Calculated properties

| Crystal | Space group | System | Theory | E$_{strained}$ − E$_{unstrained}$ [meV per atom] | Mean in-plane normal stress in the tension-positive convention [GPa] |
|---|---|---|---|---|---|
| Na$_{3}$LiNb$_{4}$O$_{12}$ | C2, #5 | +1.5% (001) biaxial strain | DFT-PBEsol | 4.576 | 3.568 |